We ran TASK on r2SCAN geometries on SiC (polytype 4H, P63mc) with 7.6×10²⁰ cm⁻³ of Be impurities at 1.56% occupancy of the C sublattice (periodic array of neutral dopants, site beside 4 Si (quasi-cubic), at the undoped r2SCAN lattice, site symmetry 3m, no spin-orbit coupling) (remark: not checked against measurements; another form is close in energy, and other methods may prefer it; the valence band edge is ill-defined) and found that its calculated band centre of the minority-spin Be p impurity band in the band gap above the VBM is 0.94 eV, its calculated lower edge of the minority-spin Be p in-gap level relative to the valence band maximum is 0.82 eV, its calculated upper edge of the minority-spin Be p in-gap level relative to the VBM is 1.05 eV, its fractional occupation of the minority-spin Be p level within the gap is 100 % and its fraction of the minority-spin Be p in-gap state localized on Be is 27 %.